Compound	Case	Method	Remark	Saddle-point energy relative to the isolated reactants [eV]	ETS(inhibited) − ETS(uninhibited), each at its best site [eV]
amorphous HfO2 surface with an OH density of 6.7 nm⁻²	reaction GaCl3 → GaCl2* + Cl* at a full inhibitor layer of (dimethylamino)trimethylsilane (bound by SiMe3(NMe2) + H* → SiC3H9* + C2H7N; 2.5 per nm²), less one molecule per cell,, cell footprint 1.19 nm²	ωB97M-V//r²SCAN+rVV10	not checked against measurements; from a constrained structure, not a true saddle; one patch of a glass that a learned potential made	-1.99	-0.27